According to r²SCAN+rVV10, cadmium zinc beryllium telluride (Cd4Zn3Be13Te20) (No. 115) has a computed band gap of 1.6 eV.